According to r²SCAN+rVV10, a free-standing (101) film of 8 cation layers cut from polar orthorhombic (Pca21) HfO2 (polar axis c, at +3% biaxial strain, bare) (remark: not checked against measurements; it may have no barrier to the lower form; only metastable) has a mean metal–ligand bond distance ⟨d⟩ in metal layer 7 numbered from the positive polar face of 2.088 angstrom and a mean metal–ligand bond distance ⟨d⟩ in metal layer 8 numbered from the positive polar face of 2.032 angstrom.

At the RPBE level, Mo at the (10-13)[1-210] symmetric tilt grain boundary in hcp Ru (one solute atom per 0.67 nm²) (remark: only its sign in r2SCAN was checked against measurements) shows a Rice-Wang strengthening energy per solute atom (positive = strengthening, negative = embrittling), solute in its most stable site on either fracture surface of 0.02 eV.

According to PBE0-D3(BJ)//ωB97X-D3(BJ), gaseous RhCl2I has an energy of the singlet state with respect to the triplet state of 18.6 kJ mol⁻¹.

At the r²SCAN+rVV10 level, the reaction Si-C + H2O → Si-OH + H-C of one molecule with one Si-C bond in amorphous SiCN:H dielectric whose H atomic fraction is 39% (represented by Si<sub>36</sub>N<sub>22</sub>C<sub>28</sub>H<sub>54</sub>) (at one 1.89 Å bond picked for a low product, with the attacked Si bonded to 1 H, 1 N and 2 C, and the leaving C to 1 H and 3 Si at angles of 90°, 110° and 146° to the bond) (remark: barely checked against measurements; the glass is a bond-switching model; probably about 0.2 eV too low, to judge by coupled cluster on molecules) shows an energy of the activated complex relative to the free gas and the bare glass of 1.35 eV and an E<sub>a</sub> (from the molecule's lowest state next to the bond) of 1.77 eV.

According to DD-RSH-CAM, the point defect Mg<sub>i</sub> in wurtzite cadmium(II) selenide [P6<sub>3</sub>mc] (remark: a further charge may be stable; a lower state may be missing; this method missed its lab check) has a highest thermodynamically stable charge state of 2 e and a lowest stable net charge of 0.00 e.

According to PBEsol (partly with r²SCAN force constants) + T-matrix and Boltzmann transport, the point defect Na<sub>Ga</sub> in β-gallia [C2/m] (octahedral Ga site, charge -2, no free-carrier scattering, 1e20 defects/cm³, averaged over directions) (remark: the same calculation in r2SCAN missed its lab check on dopants that give free carriers; the defect's scattering is probably a little low) has a phonon thermal conductivity at 300 K with defect-induced force-constant changes but no mass difference of 14.5 W/m-K.

According to LAK + Boltzmann transport with a constant mean free path, orthorhombic ScRuSi (r2SCAN structure, axes b < a < c) (remark: not checked against measurements) has a three-axis average of the transverse orbital MR at a field-mean free path product of 100 T nm of 1.4 %, a three-axis average of the transverse orbital MR at a field-mean free path product of 1000 T nm of 41 %, an orbital contribution to the longitudinal magnetoresistance at Bλ = 100 T nm, averaged over x, y and z of 0.77 % and an orbital contribution to the longitudinal magnetoresistance at Bλ = 1000 T nm, averaged over x, y and z of 18 %.

According to a collision-limit estimate on PBE0-D3(BJ), the gas-phase reaction InH3(SMe2) → InH3 + Me2S (remark: not checked against measurements) has an upper-limit estimate of log10(k<sub>∞</sub> / s⁻¹) at T = 200 °C of 9.1, an upper-limit estimate of log10(k<sub>∞</sub> / s⁻¹) at T = 300 °C of 10.3 and an upper-limit estimate of log10(k<sub>∞</sub> / s⁻¹) at T = 400 °C of 11.2.